Calculated properties

Calculations on Zr2TaAu2 [I4/mmm] with hybrid DFT (HSE06) yield a calculated band gap of 0.00 eV.

With HISS, we obtain for the (111) surface of In3Sn [Pm-3m] (8.1 Å film) a calculated band gap of 0.00 eV. Experimentally, bulk In3Sn (I4/mmm) has a band gap of 0 eV (a metal, no gap).

With hybrid DFT (HSE06), we obtain for BiSbSeTe2 [R3m, No. 160] a calculated band gap of 0.63 eV.

Calculations on a (100) film of V3Ga2 (~10 Å thick) with PBEsol+DMFT yield a calculated band gap of 0.00 eV.

With HISS, we obtain for a (100) film of TaWAu (~8 Å thick) a calculated band gap of 0.00 eV.

Calculations on a (001) film of Ti2Co (~10 Å slab cut parallel to {100} of the cubic parent structure, with Nb occupying the outermost Ti sites) with WC yield a calculated band gap of 0.00 eV.

Calculations on a sheet of Sb6Se2Te7 [Cm, No. 8] (1L) with HSE06+D3 yield a calculated band gap of 1.05 eV.

Calculations on Y6RuGa2 [P-62m, No. 189] with hybrid DFT (HSE06) yield a calculated band gap of 0.00 eV.